Simulation summary

We ran DFT (r2SCAN) on monoclinic Ga2AlB2P5 [Cm] (remark: without LO-TO splitting) and found that its highest zone-center phonon is 687 cm-1.
When Pb3Ge3Si2 [Pmm2] is calculated with PET-OMat-S (machine-learned potential) (remark: without LO-TO splitting), the highest zone-center phonon is 333 cm-1.
We ran DFT (r2SCAN) on cubic SrCl2 (-2.4% biaxial strain in the (111) plane) (remark: without LO-TO splitting) and found that its highest zone-center phonon is 191 cm-1.
When rhombohedral ordered In0.6Al0.4P0.6As0.4 [R3m] is calculated with hybrid DFT (HSE06) (remark: without LO-TO splitting), the highest zone-center phonon is 441 cm-1.